ordered Sn0.2Ge0.1Si0.7 (Cm), neutral V_Si center (site 1 of 7), 30-site supercell by DFT-r2SCAN => largest host-atom relaxation distance 2.178 angstrom
ordered In0.5Ga0.5S (R3m) by rev-vdW-DF2 => calculated bandgap energy 0.73 eV